Computed values

Calculations on a surface Zn atom (bonded to 3 O, and to O of the adsorbate; 1.3 Å below the adsorbate-free surface's top heavy atom) beside reacted H2O2 (split into HO2 (on Zn) and H (on O)) on bare, unpassivated amorphous InGaZnO4 (coverage 0.86 per nm²) with HSE06 ΔSCF on r²SCAN+rVV10 geometries (remark: its lab check passed, but had no case like this; one small patch, and a learned potential made the glass; its calibration, in a metal, may not carry over; other products may be lower) yield a Zn 2p3/2 binding energy (referenced to the vacuum level of the adsorbate-free surface, calibrated to one measured line) of 1027.89 eV.
Calculations on a surface Zn atom (bonded to 3 O, and to O of the adsorbate; 1.4 Å below the adsorbate-free surface's top heavy atom; one of 3 alike) beside the adsorbed product of the step OH* + MeSO3H → O3SMe* + H2O on hydroxylated wurtzite ZnO(0001), with 5.6 bridging OH per nm² (coverage 0.92 per nm²) with HSE06 ΔSCF on r²SCAN+rVV10 geometries (remark: its lab check passed, but had no case like this; the slab has an unscreened polarization field; the slab's own field lowers the top's lines by roughly 0.2 eV against the substrate's; its calibration, in a metal, may not carry over; the product may have lower forms) yield a Zn 2p3/2 binding energy (referenced to the vacuum level of the adsorbate-free surface, calibrated to one measured line) of 1024.80 eV.